Simulation summary

formula	space group	system	functional	result
(100) NiPtGeSi surface	No. 4	4.9 Å thick film	DFT-PBE	mean NN distance 2.394 Å; separation of the film's two opposite outermost atomic planes 3.269 Å; minimum nearest-neighbour distance 2.366 Å
AlPS3	-	2D sheet	DFT-PBEsol	mean NN distance 2.241 Å; vertical distance between the top and bottom atoms 2.891 Å; unit-cell parameter a 6.045 Å; avg. distance from Al to its 6 NNs 2.419 Å
IrCoGeSi	P21	(100) surface, 14.1 Å film	DFT-PBE	mean NN distance 2.386 Å; separation of the film's two opposite outermost atomic planes 12.66 Å; minimum nearest-neighbour distance 2.346 Å
(100) B3N2P surface	No. 44	4.1 Å thick film	DFT (LDA)	mean NN distance 1.573 Å; separation of the film's two opposite outermost atomic planes 3.502 Å; minimum nearest-neighbour distance 1.460 Å
(10-10) Ti3CN2 surface	No. 164	5.2 Å thick film	DFT-PBE	mean NN distance 1.935 Å; separation of the film's two opposite outermost atomic planes 4.011 Å; minimum nearest-neighbour distance 1.902 Å
(100) NiPt2Te3 surface	No. 12	8.3 Å thick film	DFT-PBEsol	mean NN distance 2.513 Å; separation of the film's two opposite outermost atomic planes 6.021 Å
(110) B2 CsBr surface	-	15.0 Å thick film	DFT-PBEsol	mean NN distance 3.643 Å; separation of the film's two opposite outermost atomic planes 11.96 Å; minimum nearest-neighbour distance 3.624 Å
(11-20) ordered AlP0.25As0.5Sb0.25 surface	No. 160	6.1 Å thick film	DFT-PBEsol	mean NN distance 2.438 Å; separation of the film's two opposite outermost atomic planes 4.985 Å; minimum nearest-neighbour distance 2.323 Å
(100) löllingite-type RuAs2 surface	-	5.4 Å thick film	DFT-PBEsol	mean NN distance 2.355 Å; separation of the film's two opposite outermost atomic planes 4.516 Å; minimum nearest-neighbour distance 2.342 Å
(110) CoMoTa2 surface	No. 225	4.5 Å thick film	DFT-PBE	mean NN distance 2.520 Å; separation of the film's two opposite outermost atomic planes 2.189 Å; minimum nearest-neighbour distance 2.496 Å
1T-TiSe2	-	2D sheet, 3L	PBE+D3(BJ)	mean NN distance 2.542 Å; vertical distance between the top and bottom atoms 14.97 Å; average spacing between adjacent layers 5.919 Å
SnSb	-	thin film exposing the (001) face, t ≈ 9 Å, outermost Sn atoms replaced with Ge	DFT-PBEsol	mean NN distance 2.856 Å; vertical distance between the top and bottom atoms 5.893 Å; shortest interatomic distance between a substituted site and the remainder of the film 2.765 Å
SnGeSb2Te5	Cm	(010) surface, 6.1 Å film	DFT-PBEsol	mean NN distance 2.776 Å; separation of the film's two opposite outermost atomic planes 3.730 Å; minimum nearest-neighbour distance 2.678 Å
(010) ordered NbAs0.5P0.5 surface	No. 44	8.6 Å thick film	DFT-PBE	mean NN distance 2.527 Å; separation of the film's two opposite outermost atomic planes 7.083 Å; minimum nearest-neighbour distance 2.467 Å
LiBiO3	R-3c	(11-20) surface, 8.1 Å film	DFT-PBEsol	mean NN distance 1.961 Å; separation of the film's two opposite outermost atomic planes 7.367 Å; minimum nearest-neighbour distance 1.844 Å
TaW2C3	P-6m2	(11-20) surface, 8.8 Å film	DFT-PBEsol	mean NN distance 2.117 Å; separation of the film's two opposite outermost atomic planes 7.317 Å; minimum nearest-neighbour distance 2.015 Å
Bi2MnS4	No. 166	2D sheet, 2L	rev-vdW-DF2	mean NN distance 2.674 Å; vertical distance between the top and bottom atoms 21.98 Å; average spacing between adjacent layers 12.36 Å
GeSb2Se2Te2	R3m	sheet, 2 layers	rev-vdW-DF2	mean NN distance 2.901 Å; vertical distance between the top and bottom atoms 24.29 Å; average spacing between adjacent layers 13.54 Å
(110) AlCoRhTi surface	No. 99	6.4 Å thick film	DFT-PBEsol	mean NN distance 2.475 Å; separation of the film's two opposite outermost atomic planes 4.444 Å; minimum nearest-neighbour distance 2.365 Å
Ga13C2	-	thin film exposing the (0001) face, t ≈ 12 Å, outermost Ga atoms replaced with Sn	DFT-PBEsol	mean NN distance 2.203 Å; vertical distance between the top and bottom atoms 11.69 Å; shortest interatomic distance between a substituted site and the remainder of the film 2.217 Å
(110) ZnNiSb surface	No. 216	8.3 Å thick film	DFT-PBEsol	mean NN distance 2.466 Å; separation of the film's two opposite outermost atomic planes 6.508 Å; minimum nearest-neighbour distance 2.389 Å
(001) ordered Ge0.5Si0.5O2 surface	No. 14	9.4 Å thick film	DFT-PBEsol	mean NN distance 1.732 Å; separation of the film's two opposite outermost atomic planes 8.794 Å; minimum nearest-neighbour distance 1.639 Å
(100) BiZnK surface	No. 129	9.4 Å thick film	DFT-PBEsol	mean NN distance 2.973 Å; separation of the film's two opposite outermost atomic planes 7.551 Å; minimum nearest-neighbour distance 2.735 Å
Cd3Hg2Te5	I-4m2	(100) surface, 4.6 Å film	DFT-PBEsol	mean NN distance 2.748 Å; separation of the film's two opposite outermost atomic planes 2.918 Å; minimum nearest-neighbour distance 2.745 Å
(110) Ag2Sr surface	No. 74	8.0 Å thick film	DFT-PBEsol	mean NN distance 2.894 Å; separation of the film's two opposite outermost atomic planes 7.200 Å; minimum nearest-neighbour distance 2.723 Å
(11-20) AlAuTe2 surface	No. 156	8.8 Å thick film	DFT-PBEsol	mean NN distance 2.625 Å; separation of the film's two opposite outermost atomic planes 8.080 Å; minimum nearest-neighbour distance 2.572 Å
(010) orthorhombic PdSi surface	-	3.4 Å thick film	DFT-PBEsol	mean NN distance 2.327 Å; separation of the film's two opposite outermost atomic planes 1.405 Å; minimum nearest-neighbour distance 2.327 Å
NaBaP	P-62m	(10-10) surface, 6.8 Å film	DFT-PBEsol	mean NN distance 2.968 Å; separation of the film's two opposite outermost atomic planes 5.634 Å; minimum nearest-neighbour distance 2.890 Å
ZnO	-	thin film exposing the (10-10) face, t ≈ 8 Å, outermost O atoms replaced with S	DFT-PBEsol	mean NN distance 2.000 Å; vertical distance between the top and bottom atoms 7.943 Å; shortest interatomic distance between a substituted site and the remainder of the film 2.191 Å
B4N3P	No. 166	2D sheet, 5L	r2SCAN+D3(BJ)	mean NN distance 1.509 Å; vertical distance between the top and bottom atoms 16.77 Å; average spacing between adjacent layers 3.892 Å
(001) C49 TiSi2 surface	-	7.1 Å thick film	DFT-PBEsol	mean NN distance 2.457 Å; separation of the film's two opposite outermost atomic planes 5.538 Å; minimum nearest-neighbour distance 2.372 Å
(101) Mn2LaGe2 surface	No. 139	11.4 Å thick film	DFT-PBE	mean NN distance 2.562 Å; separation of the film's two opposite outermost atomic planes 10.44 Å; minimum nearest-neighbour distance 2.402 Å